Ir/V(110) (single adatom) by r²SCAN+rVV10 (remark: this method missed its lab check on barriers; the slab's magnetism may be an artefact) -> hopping diffusion barrier in the easiest direction 0.456 eV
Zn/W(110) (single adatom) by RPBE (remark: the same calculation in r2SCAN+rVV10 missed its lab check on barriers) -> hopping diffusion barrier in the easiest direction 0.216 eV
a single Zn adatom on Mg(0001) by GGA-PBEsol (remark: the same calculation in r2SCAN+rVV10 missed its lab check on barriers) -> hopping diffusion barrier in the easiest direction 0.035 eV, barrier for exchange with a surface atom 0.504 eV
P on 1L 1T-PtSe2 (one adsorbed atom) by rev-vdW-DF2 (remark: the same calculation in r2SCAN+rVV10 missed its lab check on barriers; the adatom is metastable, as it's lower once it enters or rearranges the surface; it may sink or react before it hops; the program warned about an electronic state) -> hopping diffusion barrier in the easiest direction 1.015 eV
individual gold atom adsorbed on the (111) surface of silver under an equibiaxial compressive strain of 1.5% by GGA-PBEsol (remark: not checked against measurements) -> hopping diffusion barrier in the easiest direction 0.079 eV
Sb/Ni(100) (single adatom) by r²SCAN+rVV10 (remark: this method missed its lab check on barriers) -> hopping diffusion barrier in the easiest direction 0.803 eV, barrier for exchange with a surface atom 1.369 eV
a single Au adatom on bare InP(110) by GGA-PBEsol (remark: the same calculation in r2SCAN+rVV10 missed its lab check on barriers; the program warned about an electronic state) -> hopping diffusion barrier in the easiest direction 0.078 eV, hopping diffusion barrier in the second easiest direction 0.831 eV
P/Pt(111) (single adatom) by RPBE (remark: the same calculation in r2SCAN+rVV10 missed its lab check on barriers) -> hopping diffusion barrier in the easiest direction 0.518 eV
single Au adatom supported on a MoTe2 monolayer sheet by rev-vdW-DF2 (remark: the same calculation in r2SCAN+rVV10 missed its lab check on barriers) -> hopping diffusion barrier in the easiest direction 0.145 eV
isolated Ni adatom on monolayer MoS2 under 3% biaxial tensile strain by rev-vdW-DF2 (remark: the same calculation in r2SCAN+rVV10 missed its lab check on barriers) -> hopping diffusion barrier in the easiest direction 0.746 eV
a single Zn adatom on Ir(100) by RPBE (remark: the same calculation in r2SCAN+rVV10 missed its lab check on barriers) -> hopping diffusion barrier in the easiest direction 0.585 eV
single Mo adatom on monolayer h-BN under 1.5% of biaxial tension by GGA-PBEsol (remark: the same calculation in r2SCAN+rVV10 missed its lab check on barriers; a barrier under about 0.01 eV isn't resolved; the program warned about an electronic state) -> hopping diffusion barrier in the easiest direction 0.003 eV